La$_2$CoRhGe$_4$ (space group #38) by r2SCAN → net spin moment 0.0 μ_B/atom